Computed values

r2SCAN run on tetragonal Rb3ZnH5 (space group I4/mcm, #140) finished: conduction-band density-of-states effective mass = 1.8 m0, conduction-band effective DOS at 300 K = 6.1e+19 cm⁻³, energy separation to the next conduction band = 0.00 eV, hole effective mass = 1.2 m0, m_dh* = 1.2 m0, 300 K effective density of valence-band states N_V = 3.2e+19 cm⁻³
r2SCAN+U run on monoclinic Mn4(PO4)3 (space group Cc, #9) finished: conduction-band density-of-states effective mass = 2.3 m0, conduction-band effective DOS at 300 K = 8.9e+19 cm⁻³, separation between the lowest conduction band and the next one of the same spin = 0.12 eV, ΔE from CBM to opposite-spin CBM = 2.61 eV, hole effective mass = 5.4 m0, m_dh* = 6.4 m0
r2SCAN+U run on monoclinic Bi2FeTiO6 (space group C2/c, #15) finished: conduction-band density-of-states effective mass = 1.4 m0, conduction-band effective DOS at 300 K = 4.2e+19 cm⁻³, separation between the lowest conduction band and the next one of the same spin = 0.21 eV, hole effective mass = 21 m0, m_dh* = 16 m0, 300 K effective density of valence-band states N_V = 1.6e+21 cm⁻³
r2SCAN run on Ca3Sc2Si3O12 (space group Ia-3d) finished: conduction-band density-of-states effective mass = 0.91 m0, conduction-band effective DOS at 300 K = 2.2e+19 cm⁻³, energy separation to the next conduction band = 0.67 eV, hole effective mass = 3.7 m0, m_dh* = 3.0 m0, 300 K effective density of valence-band states N_V = 1.3e+20 cm⁻³
r2SCAN+rVV10 run on orthorhombic Te6O11Cl2 (space group Cmcm, #63) finished: conduction-band density-of-states effective mass = 3.2 m0, conduction-band effective DOS at 300 K = 1.4e+20 cm⁻³, energy separation to the next conduction band = 0.00 eV, hole effective mass = 3.0 m0, m_dh* = 4.8 m0, 300 K effective density of valence-band states N_V = 2.6e+20 cm⁻³
r2SCAN+rVV10 run on monoclinic C9H13N5O5 (space group P21, #4) finished: conduction-band density-of-states effective mass = 17 m0, conduction-band effective DOS at 300 K = 1.7e+21 cm⁻³, energy separation to the next conduction band = 0.00 eV, hole effective mass = 27 m0, m_dh* = 17 m0, 300 K effective density of valence-band states N_V = 1.7e+21 cm⁻³
r2SCAN+U run on trigonal BaNiCo2Cl8 (space group P-3, #147) finished: conduction-band density-of-states effective mass = 12 m0, conduction-band effective DOS at 300 K = 1.1e+21 cm⁻³, separation between the lowest conduction band and the next one of the same spin = 0.00 eV, ΔE from CBM to opposite-spin CBM = 0.14 eV, hole effective mass = 6.0 m0, m_dh* = 8.9 m0
r2SCAN+rVV10 run on rhombohedral Pb2AcPaS6 (space group R3, #146) finished: conduction-band density-of-states effective mass = 28 m0, conduction-band effective DOS at 300 K = 3.7e+21 cm⁻³, energy separation to the next conduction band = 0.13 eV, hole effective mass = 1.6 m0, m_dh* = 1.5 m0, 300 K effective density of valence-band states N_V = 4.8e+19 cm⁻³